Simulation summary

With r2SCAN, we obtain for Ac2CuO4 (I4/mmm) a V/N of 14.6 Å³/atom. Calculations on Tb2CuGe4O12 (P-1) with r2SCAN yield an elastic tensor component C11 of 131 GPa, an elastic tensor component C12 of 75.9 GPa, an elastic tensor component C13 of 85.9 GPa, an elastic tensor component C22 of 177 GPa, an elastic tensor component C23 of 85.2 GPa and an elastic tensor component C33 of 198 GPa.